{"formula": "Cu2ZnSiSe4", "sg": "Pmn21", "xc": "r2SCAN meta-GGA", "vibrational free energy at 50 K [meV atom⁻¹]": 31, "vibrational free energy at 100 K [meV atom⁻¹]": 27, "vibrational free energy at 200 K [meV atom⁻¹]": 7, "vibrational free energy at 298 K [meV atom⁻¹]": -24, "vibrational free energy at 600 K [meV atom⁻¹]": -162, "vibrational free energy at 1000 K [meV atom⁻¹]": -404}
{"formula": "Ca4MgSe5", "sg": "R-3m", "xc": "r2SCAN+rVV10", "vibrational free energy at 50 K [meV atom⁻¹]": 29, "vibrational free energy at 100 K [meV atom⁻¹]": 25, "vibrational free energy at 200 K [meV atom⁻¹]": 6, "vibrational free energy at 298 K [meV atom⁻¹]": -24, "vibrational free energy at 600 K [meV atom⁻¹]": -160, "vibrational free energy at 1000 K [meV atom⁻¹]": -400}
{"formula": "LiSr2SiO4F", "sg": "P2_1/m", "xc": "r2SCAN meta-GGA", "vibrational free energy at 50 K [meV atom⁻¹]": 67, "vibrational free energy at 100 K [meV atom⁻¹]": 65, "vibrational free energy at 200 K [meV atom⁻¹]": 54, "vibrational free energy at 298 K [meV atom⁻¹]": 35, "vibrational free energy at 600 K [meV atom⁻¹]": -58, "vibrational free energy at 1000 K [meV atom⁻¹]": -237}
{"formula": "double perovskite Sr2GdRuO6", "xc": "r2SCAN meta-GGA", "vibrational free energy at 50 K [meV atom⁻¹]": 55, "vibrational free energy at 100 K [meV atom⁻¹]": 53, "vibrational free energy at 200 K [meV atom⁻¹]": 41, "vibrational free energy at 298 K [meV atom⁻¹]": 20, "vibrational free energy at 600 K [meV atom⁻¹]": -81, "vibrational free energy at 1000 K [meV atom⁻¹]": -271}
{"formula": "Ca2ZnO3", "sg": "Cmc2_1", "xc": "r2SCAN meta-GGA", "vibrational free energy at 50 K [meV atom⁻¹]": 56, "vibrational free energy at 100 K [meV atom⁻¹]": 54, "vibrational free energy at 200 K [meV atom⁻¹]": 44, "vibrational free energy at 298 K [meV atom⁻¹]": 26, "vibrational free energy at 600 K [meV atom⁻¹]": -67, "vibrational free energy at 1000 K [meV atom⁻¹]": -249}
{"formula": "HfTaVO6", "sg": "P4_2nm", "xc": "r2SCAN+U", "vibrational free energy at 50 K [meV atom⁻¹]": 67, "vibrational free energy at 100 K [meV atom⁻¹]": 66, "vibrational free energy at 200 K [meV atom⁻¹]": 57, "vibrational free energy at 298 K [meV atom⁻¹]": 41, "vibrational free energy at 600 K [meV atom⁻¹]": -44, "vibrational free energy at 1000 K [meV atom⁻¹]": -212}
{"formula": "calcium copper selenite (CaCu(SeO3)2)", "sg": "C2/c", "xc": "r2SCAN meta-GGA", "vibrational free energy at 50 K [meV atom⁻¹]": 65, "vibrational free energy at 100 K [meV atom⁻¹]": 63, "vibrational free energy at 200 K [meV atom⁻¹]": 51, "vibrational free energy at 298 K [meV atom⁻¹]": 32, "vibrational free energy at 600 K [meV atom⁻¹]": -62, "vibrational free energy at 1000 K [meV atom⁻¹]": -243}
{"formula": "Cu2HgSnSe2S2", "sg": "C2", "xc": "r2SCAN meta-GGA", "vibrational free energy at 50 K [meV atom⁻¹]": 27, "vibrational free energy at 100 K [meV atom⁻¹]": 21, "vibrational free energy at 200 K [meV atom⁻¹]": -3, "vibrational free energy at 298 K [meV atom⁻¹]": -38, "vibrational free energy at 600 K [meV atom⁻¹]": -189, "vibrational free energy at 1000 K [meV atom⁻¹]": -448}
{"formula": "copper barium tin selenide (BaCu2SnSe4)", "sg": "Ama2", "xc": "r2SCAN+rVV10", "vibrational free energy at 50 K [meV atom⁻¹]": 22, "vibrational free energy at 100 K [meV atom⁻¹]": 16, "vibrational free energy at 200 K [meV atom⁻¹]": -10, "vibrational free energy at 298 K [meV atom⁻¹]": -47, "vibrational free energy at 600 K [meV atom⁻¹]": -205, "vibrational free energy at 1000 K [meV atom⁻¹]": -474}
{"formula": "vanadium aluminum carbide MAX phase", "xc": "r2SCAN meta-GGA", "vibrational free energy at 50 K [meV atom⁻¹]": 70, "vibrational free energy at 100 K [meV atom⁻¹]": 69, "vibrational free energy at 200 K [meV atom⁻¹]": 63, "vibrational free energy at 298 K [meV atom⁻¹]": 50, "vibrational free energy at 600 K [meV atom⁻¹]": -27, "vibrational free energy at 1000 K [meV atom⁻¹]": -184}
{"formula": "Mg4B2S6O25", "sg": "P-3", "xc": "r2SCAN meta-GGA", "vibrational free energy at 50 K [meV atom⁻¹]": 104, "vibrational free energy at 100 K [meV atom⁻¹]": 103, "vibrational free energy at 200 K [meV atom⁻¹]": 97, "vibrational free energy at 298 K [meV atom⁻¹]": 85, "vibrational free energy at 600 K [meV atom⁻¹]": 19, "vibrational free energy at 1000 K [meV atom⁻¹]": -118}
{"formula": "NaClO4·H2O", "sg": "C2/c", "xc": "r2SCAN meta-GGA", "vibrational free energy at 50 K [meV atom⁻¹]": 133, "vibrational free energy at 100 K [meV atom⁻¹]": 130, "vibrational free energy at 200 K [meV atom⁻¹]": 119, "vibrational free energy at 298 K [meV atom⁻¹]": 101, "vibrational free energy at 600 K [meV atom⁻¹]": 16, "vibrational free energy at 1000 K [meV atom⁻¹]": -143}
{"formula": "BaSn3S6", "sg": "P2_1/m", "xc": "r2SCAN+rVV10", "vibrational free energy at 50 K [meV atom⁻¹]": 32, "vibrational free energy at 100 K [meV atom⁻¹]": 27, "vibrational free energy at 200 K [meV atom⁻¹]": 7, "vibrational free energy at 298 K [meV atom⁻¹]": -23, "vibrational free energy at 600 K [meV atom⁻¹]": -159, "vibrational free energy at 1000 K [meV atom⁻¹]": -399}
{"formula": "Ni15Ti4O24", "sg": "P-3m1", "xc": "r2SCAN+U", "vibrational free energy at 50 K [meV atom⁻¹]": 68, "vibrational free energy at 100 K [meV atom⁻¹]": 67, "vibrational free energy at 200 K [meV atom⁻¹]": 60, "vibrational free energy at 298 K [meV atom⁻¹]": 46, "vibrational free energy at 600 K [meV atom⁻¹]": -33, "vibrational free energy at 1000 K [meV atom⁻¹]": -193}
{"formula": "Cu7Si", "sg": "Fm-3m", "xc": "r2SCAN meta-GGA", "vibrational free energy at 50 K [meV atom⁻¹]": 33, "vibrational free energy at 100 K [meV atom⁻¹]": 30, "vibrational free energy at 200 K [meV atom⁻¹]": 13, "vibrational free energy at 298 K [meV atom⁻¹]": -14, "vibrational free energy at 600 K [meV atom⁻¹]": -142, "vibrational free energy at 1000 K [meV atom⁻¹]": -369}
{"formula": "ZnFe(PO4)2", "sg": "P2_1/m", "xc": "r2SCAN+U", "vibrational free energy at 50 K [meV atom⁻¹]": 84, "vibrational free energy at 100 K [meV atom⁻¹]": 83, "vibrational free energy at 200 K [meV atom⁻¹]": 75, "vibrational free energy at 298 K [meV atom⁻¹]": 61, "vibrational free energy at 600 K [meV atom⁻¹]": -16, "vibrational free energy at 1000 K [meV atom⁻¹]": -170}
{"formula": "BaMo3Te3", "sg": "P6_3/m", "xc": "r2SCAN+rVV10", "vibrational free energy at 50 K [meV atom⁻¹]": 26, "vibrational free energy at 100 K [meV atom⁻¹]": 21, "vibrational free energy at 200 K [meV atom⁻¹]": -2, "vibrational free energy at 298 K [meV atom⁻¹]": -36, "vibrational free energy at 600 K [meV atom⁻¹]": -184, "vibrational free energy at 1000 K [meV atom⁻¹]": -440}
{"formula": "BaNi2Sn2O7", "sg": "I4/mmm", "xc": "r2SCAN+U", "vibrational free energy at 50 K [meV atom⁻¹]": 60, "vibrational free energy at 100 K [meV atom⁻¹]": 58, "vibrational free energy at 200 K [meV atom⁻¹]": 49, "vibrational free energy at 298 K [meV atom⁻¹]": 31, "vibrational free energy at 600 K [meV atom⁻¹]": -61, "vibrational free energy at 1000 K [meV atom⁻¹]": -239}
{"formula": "La4N2Te2S", "sg": "C2/m", "xc": "r2SCAN+rVV10", "vibrational free energy at 50 K [meV atom⁻¹]": 34, "vibrational free energy at 100 K [meV atom⁻¹]": 29, "vibrational free energy at 200 K [meV atom⁻¹]": 9, "vibrational free energy at 298 K [meV atom⁻¹]": -23, "vibrational free energy at 600 K [meV atom⁻¹]": -160, "vibrational free energy at 1000 K [meV atom⁻¹]": -400}
{"formula": "SrCaSn", "sg": "Pnma", "xc": "r2SCAN meta-GGA", "vibrational free energy at 50 K [meV atom⁻¹]": 20, "vibrational free energy at 100 K [meV atom⁻¹]": 13, "vibrational free energy at 200 K [meV atom⁻¹]": -14, "vibrational free energy at 298 K [meV atom⁻¹]": -53, "vibrational free energy at 600 K [meV atom⁻¹]": -217, "vibrational free energy at 1000 K [meV atom⁻¹]": -494}
{"formula": "Rb2SnAs2", "sg": "Ibam", "xc": "r2SCAN+rVV10", "vibrational free energy at 50 K [meV atom⁻¹]": 17, "vibrational free energy at 100 K [meV atom⁻¹]": 9, "vibrational free energy at 200 K [meV atom⁻¹]": -23, "vibrational free energy at 298 K [meV atom⁻¹]": -66, "vibrational free energy at 600 K [meV atom⁻¹]": -243, "vibrational free energy at 1000 K [meV atom⁻¹]": -538}
{"formula": "Ca4HoO(BO3)3", "sg": "Cm", "xc": "r2SCAN meta-GGA", "vibrational free energy at 50 K [meV atom⁻¹]": 86, "vibrational free energy at 100 K [meV atom⁻¹]": 85, "vibrational free energy at 200 K [meV atom⁻¹]": 76, "vibrational free energy at 298 K [meV atom⁻¹]": 61, "vibrational free energy at 600 K [meV atom⁻¹]": -18, "vibrational free energy at 1000 K [meV atom⁻¹]": -175}
{"formula": "BaNi(SeO3)2", "sg": "C2/c", "xc": "r2SCAN+U", "vibrational free energy at 50 K [meV atom⁻¹]": 62, "vibrational free energy at 100 K [meV atom⁻¹]": 59, "vibrational free energy at 200 K [meV atom⁻¹]": 45, "vibrational free energy at 298 K [meV atom⁻¹]": 23, "vibrational free energy at 600 K [meV atom⁻¹]": -81, "vibrational free energy at 1000 K [meV atom⁻¹]": -274}
{"formula": "ZrTeSe4", "sg": "P2/m", "xc": "r2SCAN+rVV10", "vibrational free energy at 50 K [meV atom⁻¹]": 23, "vibrational free energy at 100 K [meV atom⁻¹]": 17, "vibrational free energy at 200 K [meV atom⁻¹]": -8, "vibrational free energy at 298 K [meV atom⁻¹]": -44, "vibrational free energy at 600 K [meV atom⁻¹]": -199, "vibrational free energy at 1000 K [meV atom⁻¹]": -464}
{"formula": "ZnB4O7", "sg": "Cmcm", "xc": "r2SCAN meta-GGA", "vibrational free energy at 50 K [meV atom⁻¹]": 122, "vibrational free energy at 100 K [meV atom⁻¹]": 122, "vibrational free energy at 200 K [meV atom⁻¹]": 119, "vibrational free energy at 298 K [meV atom⁻¹]": 112, "vibrational free energy at 600 K [meV atom⁻¹]": 65, "vibrational free energy at 1000 K [meV atom⁻¹]": -43}
{"formula": "LiErGe", "sg": "P-62m", "xc": "r2SCAN meta-GGA", "vibrational free energy at 50 K [meV atom⁻¹]": 37, "vibrational free energy at 100 K [meV atom⁻¹]": 34, "vibrational free energy at 200 K [meV atom⁻¹]": 16, "vibrational free energy at 298 K [meV atom⁻¹]": -12, "vibrational free energy at 600 K [meV atom⁻¹]": -139, "vibrational free energy at 1000 K [meV atom⁻¹]": -365}
{"formula": "VPd2", "sg": "Immm", "xc": "r2SCAN meta-GGA", "vibrational free energy at 50 K [meV atom⁻¹]": 30, "vibrational free energy at 100 K [meV atom⁻¹]": 27, "vibrational free energy at 200 K [meV atom⁻¹]": 10, "vibrational free energy at 298 K [meV atom⁻¹]": -19, "vibrational free energy at 600 K [meV atom⁻¹]": -150, "vibrational free energy at 1000 K [meV atom⁻¹]": -384}
{"formula": "Na3OsH7", "sg": "P4_2/mnm", "xc": "r2SCAN meta-GGA", "vibrational free energy at 50 K [meV atom⁻¹]": 141, "vibrational free energy at 100 K [meV atom⁻¹]": 139, "vibrational free energy at 200 K [meV atom⁻¹]": 130, "vibrational free energy at 298 K [meV atom⁻¹]": 116, "vibrational free energy at 600 K [meV atom⁻¹]": 47, "vibrational free energy at 1000 K [meV atom⁻¹]": -89}
{"formula": "InRhF6", "sg": "C2/m", "xc": "r2SCAN+rVV10", "vibrational free energy at 50 K [meV atom⁻¹]": 55, "vibrational free energy at 100 K [meV atom⁻¹]": 53, "vibrational free energy at 200 K [meV atom⁻¹]": 40, "vibrational free energy at 298 K [meV atom⁻¹]": 19, "vibrational free energy at 600 K [meV atom⁻¹]": -83, "vibrational free energy at 1000 K [meV atom⁻¹]": -275}
{"formula": "CsPO2S", "sg": "P-1", "xc": "r2SCAN+rVV10", "vibrational free energy at 50 K [meV atom⁻¹]": 67, "vibrational free energy at 100 K [meV atom⁻¹]": 63, "vibrational free energy at 200 K [meV atom⁻¹]": 46, "vibrational free energy at 298 K [meV atom⁻¹]": 21, "vibrational free energy at 600 K [meV atom⁻¹]": -91, "vibrational free energy at 1000 K [meV atom⁻¹]": -294}
{"formula": "AgZn2GaS4", "sg": "I-42m", "xc": "r2SCAN meta-GGA", "vibrational free energy at 50 K [meV atom⁻¹]": 37, "vibrational free energy at 100 K [meV atom⁻¹]": 33, "vibrational free energy at 200 K [meV atom⁻¹]": 15, "vibrational free energy at 298 K [meV atom⁻¹]": -12, "vibrational free energy at 600 K [meV atom⁻¹]": -140, "vibrational free energy at 1000 K [meV atom⁻¹]": -367}
{"formula": "ScZr6N8", "sg": "Fm-3m", "xc": "r2SCAN meta-GGA", "vibrational free energy at 50 K [meV atom⁻¹]": 66, "vibrational free energy at 100 K [meV atom⁻¹]": 65, "vibrational free energy at 200 K [meV atom⁻¹]": 58, "vibrational free energy at 298 K [meV atom⁻¹]": 43, "vibrational free energy at 600 K [meV atom⁻¹]": -38, "vibrational free energy at 1000 K [meV atom⁻¹]": -201}